formula	system	theory	remark	O 1s binding energy shift in the initial-state approximation, relative to the O mean in the pristine film [eV]	O 1s binding energy shift in the initial-state approximation, relative to the same atom without the defect [eV]
InGaZnO$_4$ (amorphous)	O atom (bonded to 1 In, 1 Ga and 2 Zn; 2.92 Å from the defect) at an O vacancy holding one H (charge +1; as H on metal; the missing O was bonded to 2 Ga and 2 Zn; nearest metals Zn at 1.7 Å, Ga at 1.7 Å, Ga at 2.3 Å, Zn at 2.6 Å and Zn at 3.6 Å)	r2SCAN	not checked against measurements; a learned potential made the glass; without the cell's charged background, about 0.2 eV higher per unit of positive charge; with the core hole its sign may differ	0.10	-0.03